Calculated properties

r2SCAN predicts that MgHgZn2S4 (space group I-42m) has a calculated band gap of 2.06 eV.
r2SCAN gives BeSiSb2 (space group I-42d) a formation energy of 0.04 eV/atom.
optB88-vdW predicts that Ba2CdO3 (space group P-3m1) has a lowest optical phonon at the zone centre (negative if imaginary) of 66.78 cm⁻¹.
PBEsol gives Fe2Co2Ni3Pt (space group Fmmm) a density of states within about 0.4 eV of the Fermi level of 0.843 states/eV per atom, a spin polarisation near the Fermi level of -42.90 %, a shear modulus (Hill average) of 119.1 GPa, a Young's modulus (Hill average) of 304.9 GPa, a highest zone-centre vibration of the computed cell of 306.5 cm⁻¹ and a largest spin moment on one atom of 2.803 μB.